Calculated properties

formula  space group  theory  remark  result
YPS  Pnma  r²SCAN  -  upper limit of the phonon spectrum 425 cm⁻¹; DOS-weighted average phonon frequency ωav 224 cm⁻¹; Debye temperature from the mean phonon frequency 429 K; largest phonon DOS gap 41 cm⁻¹; energy of zero-point lattice vibrations 41.6 meV/atom; constant-volume specific heat capacity at 298 K 0.442 J g⁻¹ K⁻¹
LiYbF4 (lithium ytterbium tetrafluoride)  I41/a, No. 88  r²SCAN  -  upper limit of the phonon spectrum 574 cm⁻¹; highest zone-centre LO frequency 574 cm⁻¹; DOS-weighted average phonon frequency ωav 288 cm⁻¹; Debye temperature from the mean phonon frequency 553 K; largest phonon DOS gap 0 cm⁻¹; energy of zero-point lattice vibrations 53.6 meV/atom
Se4SnZn2  I-4, No. 82  r²SCAN+rVV10  -  upper limit of the phonon spectrum 262 cm⁻¹; highest zone-centre LO frequency 260 cm⁻¹; DOS-weighted average phonon frequency ωav 147 cm⁻¹; Debye temperature from the mean phonon frequency 283 K; largest phonon DOS gap 13 cm⁻¹; energy of zero-point lattice vibrations 27.4 meV/atom
Li4Al3Ge3O12I  P-43n  r²SCAN  -  upper limit of the phonon spectrum 920 cm⁻¹; DOS-weighted average phonon frequency ωav 425 cm⁻¹; Debye temperature from the mean phonon frequency 815 K; largest phonon DOS gap 74 cm⁻¹; energy of zero-point lattice vibrations 79.0 meV/atom; constant-volume specific heat capacity at 298 K 0.622 J g⁻¹ K⁻¹
Sr2GeO4  P21/c  r²SCAN  -  upper limit of the phonon spectrum 841 cm⁻¹; highest zone-centre LO frequency 841 cm⁻¹; DOS-weighted average phonon frequency ωav 313 cm⁻¹; Debye temperature from the mean phonon frequency 600 K; largest phonon DOS gap 237 cm⁻¹; energy of zero-point lattice vibrations 58.2 meV/atom
Ca6CoN5  P63/mcm  r²SCAN  -  upper limit of the phonon spectrum 710 cm⁻¹; highest zone-centre LO frequency 703 cm⁻¹; DOS-weighted average phonon frequency ωav 289 cm⁻¹; Debye temperature from the mean phonon frequency 553 K; largest phonon DOS gap 105 cm⁻¹; energy of zero-point lattice vibrations 53.7 meV/atom
Ge3O8Zn2  C2/m, No. 12  r²SCAN  -  upper limit of the phonon spectrum 789 cm⁻¹; DOS-weighted average phonon frequency ωav 403 cm⁻¹; Debye temperature from the mean phonon frequency 772 K; largest phonon DOS gap 9 cm⁻¹; energy of zero-point lattice vibrations 74.9 meV/atom; constant-volume specific heat capacity at 298 K 0.490 J g⁻¹ K⁻¹
C6FeKN3O3  R-3, No. 148  r²SCAN+rVV10  -  upper limit of the phonon spectrum 2231 cm⁻¹; DOS-weighted average phonon frequency ωav 565 cm⁻¹; Debye temperature from the mean phonon frequency 1084 K; largest phonon DOS gap 1390 cm⁻¹; energy of zero-point lattice vibrations 105.0 meV/atom; constant-volume specific heat capacity at 298 K 0.941 J g⁻¹ K⁻¹
IrO4Ru  Cmmm, No. 65  r²SCAN  may be too low, without LO-TO splitting  upper limit of the phonon spectrum 737 cm⁻¹
H2O4Se  P212121, No. 19  r²SCAN+rVV10  -  upper limit of the phonon spectrum 3097 cm⁻¹; highest zone-centre LO frequency 3097 cm⁻¹; DOS-weighted average phonon frequency ωav 748 cm⁻¹; Debye temperature from the mean phonon frequency 1435 K; largest phonon DOS gap 1544 cm⁻¹; energy of zero-point lattice vibrations 139.1 meV/atom
AuCuS2Se2  P21/m, No. 11  r²SCAN  -  upper limit of the phonon spectrum 365 cm⁻¹; highest zone-centre LO frequency 365 cm⁻¹; DOS-weighted average phonon frequency ωav 177 cm⁻¹; Debye temperature from the mean phonon frequency 339 K; largest phonon DOS gap 13 cm⁻¹; energy of zero-point lattice vibrations 32.8 meV/atom
O9P3W  Cc, No. 9  r²SCAN+U  -  upper limit of the phonon spectrum 1336 cm⁻¹; DOS-weighted average phonon frequency ωav 532 cm⁻¹; Debye temperature from the mean phonon frequency 1020 K; largest phonon DOS gap 172 cm⁻¹; energy of zero-point lattice vibrations 98.9 meV/atom; constant-volume specific heat capacity at 298 K 0.481 J g⁻¹ K⁻¹
Te9V2  C2/c, No. 15  r²SCAN+rVV10  may be too low, without LO-TO splitting  upper limit of the phonon spectrum 260 cm⁻¹
MnO(OH)  Pnma  r²SCAN+U  -  upper limit of the phonon spectrum 3166 cm⁻¹; highest zone-centre LO frequency 3166 cm⁻¹; DOS-weighted average phonon frequency ωav 697 cm⁻¹; Debye temperature from the mean phonon frequency 1336 K; largest phonon DOS gap 1720 cm⁻¹; energy of zero-point lattice vibrations 129.5 meV/atom
ordered Cd0.5Zn0.5Se  Pmn21, No. 31  r²SCAN+rVV10  -  upper limit of the phonon spectrum 237 cm⁻¹; highest zone-centre LO frequency 237 cm⁻¹; DOS-weighted average phonon frequency ωav 138 cm⁻¹; Debye temperature from the mean phonon frequency 265 K; largest phonon DOS gap 0 cm⁻¹; energy of zero-point lattice vibrations 25.7 meV/atom
Sr2CuO2Cl2  I4/mmm  r²SCAN  -  upper limit of the phonon spectrum 556 cm⁻¹; highest zone-centre LO frequency 553 cm⁻¹; DOS-weighted average phonon frequency ωav 214 cm⁻¹; Debye temperature from the mean phonon frequency 411 K; largest phonon DOS gap 0 cm⁻¹; energy of zero-point lattice vibrations 39.9 meV/atom
Li3AlN2 (lithium aluminum nitride)  Ia-3, No. 206  r²SCAN  -  upper limit of the phonon spectrum 860 cm⁻¹; highest zone-centre LO frequency 860 cm⁻¹; DOS-weighted average phonon frequency ωav 477 cm⁻¹; Debye temperature from the mean phonon frequency 915 K; largest phonon DOS gap 0 cm⁻¹; energy of zero-point lattice vibrations 88.7 meV/atom
TlSmTe2  R-3m  r²SCAN+rVV10  -  upper limit of the phonon spectrum 161 cm⁻¹; highest zone-centre LO frequency 161 cm⁻¹; DOS-weighted average phonon frequency ωav 81 cm⁻¹; Debye temperature from the mean phonon frequency 156 K; largest phonon DOS gap 0 cm⁻¹; energy of zero-point lattice vibrations 15.1 meV/atom
CdO (cadmium monoxide)  F-43m, No. 216  r²SCAN  may be too low, without LO-TO splitting  upper limit of the phonon spectrum 486 cm⁻¹
Al5CuSe8  P-42m, No. 111  r²SCAN  -  upper limit of the phonon spectrum 426 cm⁻¹; highest zone-centre LO frequency 426 cm⁻¹; DOS-weighted average phonon frequency ωav 203 cm⁻¹; Debye temperature from the mean phonon frequency 390 K; largest phonon DOS gap 65 cm⁻¹; energy of zero-point lattice vibrations 37.8 meV/atom
Cu2GeSe3  Cc  r²SCAN  may be too low, without LO-TO splitting  upper limit of the phonon spectrum 279 cm⁻¹
F6Hg2Ni2O  Fd-3m, No. 227  r²SCAN+U  -  upper limit of the phonon spectrum 537 cm⁻¹; DOS-weighted average phonon frequency ωav 254 cm⁻¹; Debye temperature from the mean phonon frequency 486 K; largest phonon DOS gap 0 cm⁻¹; energy of zero-point lattice vibrations 47.2 meV/atom; constant-volume specific heat capacity at 298 K 0.365 J g⁻¹ K⁻¹
MnFeGaO4  Imma  r²SCAN+U  -  upper limit of the phonon spectrum 666 cm⁻¹; DOS-weighted average phonon frequency ωav 351 cm⁻¹; Debye temperature from the mean phonon frequency 673 K; largest phonon DOS gap 27 cm⁻¹; energy of zero-point lattice vibrations 65.3 meV/atom; constant-volume specific heat capacity at 298 K 0.554 J g⁻¹ K⁻¹
SrAgBiSe3  P21/m  r²SCAN+rVV10  -  upper limit of the phonon spectrum 184 cm⁻¹; highest zone-centre LO frequency 184 cm⁻¹; DOS-weighted average phonon frequency ωav 104 cm⁻¹; Debye temperature from the mean phonon frequency 199 K; largest phonon DOS gap 0 cm⁻¹; energy of zero-point lattice vibrations 19.3 meV/atom